isolated slab with 6 metal-atom layers built from bulk ferroelectric Pca21 ZrO₂ in the (100) orientation, polar axis c, 1×2 cell, bare, doped with 1 Ce for Zr per 51 Å² cell, dopants in the second cation layer by PBEsol on r2SCAN+rVV10 geometries (remark: not checked against measurements) -> solution energy (taking up fluorite CeO2 and giving off monoclinic ZrO2) 0.461 eV per Ce, change on doping in the vacuum-level step (face near the dopants minus far face) -0.05 eV
isolated slab with 6 metal-atom layers built from bulk ferroelectric Pca21 Hf₀.₅Zr₀.₅O₂ in the (001) orientation, polar axis c, Hf and Zr in alternate planes, 1×2 cell, with 2 × (OH⁻ added on the positive face and H⁺ added on the negative face), doped with 1 Ce for Hf per 53 Å² cell, dopants in the outermost cation layer at the polarization's negative face by r2SCAN+rVV10 (remark: not checked against measurements) -> solution energy (taking up fluorite CeO2 and giving off monoclinic HfO2) -0.488 eV per Ce